1. EtOH adsorbed on bare rutile GeO2(110), molecularly adsorbed at 0.93 per nm²: HSE06-D3//r2SCAN+rVV10 (remark: depends on the slab's thickness) energy of adsorption, negative when adsorption is favorable -1.77 eV
2. CF3C(O)CCOH adsorbed on Rh(100): optB88-vdW//rev-vdW-DF2 (remark: the same calculation in rev-vdW-DF2 missed its lab check) Ead (negative = bound) -4.43 eV, formation energy referenced to gas-phase H2O, CH4, HF and H2 5.60 eV
3. NH2/TaC(100), clean surface, molecularly adsorbed at 0.78 per nm²: RPBE (remark: the same calculation in r2SCAN+rVV10 missed its lab check) energy of adsorption, negative when adsorption is favorable -2.67 eV
4. SiMe3Cl adsorbed on bare diamond(100), with symmetric dimers (2×1), coverage 0.99 per nm², intact: rev-vdW-DF2//r2SCAN+rVV10 (remark: the same calculation in r2SCAN+rVV10 missed its lab check; at best metastable, as a reacted form is lower in r2SCAN+rVV10) energy of adsorption, negative when adsorption is favorable -0.42 eV
5. RuF5(ads) on NH-precovered Ru(0001) with a NH areal density of 7.9 × 10^14 cm⁻², supercell area of 1.02 nm²: r2SCAN+rVV10//rev-vdW-DF2 (remark: the same calculation in rev-vdW-DF2 missed its lab check on clean surfaces; the layer rearranges into a higher form than its reference, and a lower one may exist) Ead (negative = bound) -4.81 eV, shift in adsorption energy vs. the clean surface (positive if weaker) 0.10 eV
6. SF6 on C-type (bixbyite) In2O3(111) after fluorination to 3.4 bridging F per square nanometre, molecularly adsorbed at 0.56 per nm²: ωB97M-V//r2SCAN+rVV10 (remark: not checked against measurements) energy of adsorption, negative when adsorption is favorable -0.44 eV
7. EtOH adsorbed on GaAs(100)-(2×2), ending in As dimers with one H each, coverage 0.78 per nm², intact: r2SCAN+rVV10 (remark: not checked against measurements) energy of adsorption, negative when adsorption is favorable -0.47 eV
8. N2O on GaN(0001) with the top Ga atoms 75% NH2- and 25% NH3-covered, molecularly adsorbed at 0.95 per nm²: rev-vdW-DF2//r2SCAN+rVV10 (remark: not checked against measurements; the slab has an unscreened polarization field) energy of adsorption, negative when adsorption is favorable -0.16 eV
9. CH3OH(ads) on CH2CHCH2-precovered Ir(111) with a CH2CHCH2 areal density of 2.9 × 10^14 cm⁻², supercell area of 1.03 nm²: RPBE//rev-vdW-DF2 (remark: the same calculation in rev-vdW-DF2 missed its lab check on clean surfaces) Ead (negative = bound) 0.11 eV
10. CO/PtSi(011) (b < a < c setting, Si-terminated) with 5.1 Cl/nm² preadsorbed, supercell area of 1.58 nm²: rev-vdW-DF2 (remark: this method missed its lab check on clean surfaces) Ead (negative = bound) -0.49 eV, shift in adsorption energy vs. the clean surface (positive if weaker) 0.15 eV
11. acetylacetone (enol) adsorbed on AlN(0001), with OH on three in four of the top Al atoms and H2O on the rest, molecularly adsorbed at 1.00 per nm²: ωB97M-V//r2SCAN+rVV10 (remark: not checked against measurements; the slab has an unscreened polarization field; the surface is metastable, as it has a lower form) energy of adsorption, negative when adsorption is favorable -0.69 eV
12. N(CH3)3 adsorbed on the (10-11) facet of Ni2Al3 with Al as the terminating layer: RPBE//rev-vdW-DF2 (remark: the same calculation in rev-vdW-DF2 missed its lab check) Ead (negative = bound) -0.30 eV, formation energy taking CH4(g), NH3(g) and H2(g) as reference states 2.87 eV
13. Pt(MeCp)Me3 adsorbed on Si(100)-(2×1), with one NH2 and one H on each dimer, and every NH2 on the same side of the row, molecularly adsorbed at 0.85 per nm²: RPBE-D3//r2SCAN+rVV10 (remark: not checked against measurements) energy of adsorption, negative when adsorption is favorable -0.66 eV
14. Al(CH3)ClI on the Al-terminated (110) surface of D0₂₃ ZrAl3: r2SCAN+rVV10//rev-vdW-DF2 (remark: the same calculation in rev-vdW-DF2 missed its lab check; some starts fell apart, so it may be short-lived) Ead (negative = bound) -2.11 eV, energy of formation from Al(s), CH4(g), HCl(g), HI(g) and H2(g) -3.54 eV
15. RuO4 on unpassivated, bare Cu(100), molecularly adsorbed at 0.99 per nm²: r2SCAN+rVV10 (remark: this method missed its lab check) energy of adsorption, negative when adsorption is favorable -3.67 eV
16. Ru(EtCp)2 adsorbed on bare hexagonal La2O3(0001), molecularly adsorbed at 0.83 per nm²: ωB97M-V//r2SCAN+rVV10 (remark: not checked against measurements) energy of adsorption, negative when adsorption is favorable -1.05 eV